{"formula": "CF2C(O)CHC(CF)O* → CC(O)CHC(CF2)O* + F* step on the (001) face of Al/Cu-terminated η2-CuAl, indexed with b < c < a", "xc": "optB88-vdW//rev-vdW-DF2", "remark": "not checked against measurements", "ΔrE for separately adsorbed species [eV]": -2.48}
{"formula": "ZrCpCl3* + AlH3* → ZrCpCl2* + AlH3Cl* on Al-terminated D0_23-ZrAl3(110)", "xc": "optB88-vdW//rev-vdW-DF2", "remark": "this method puts whole depositions too far uphill", "ΔrE for separately adsorbed species [eV]": -0.11}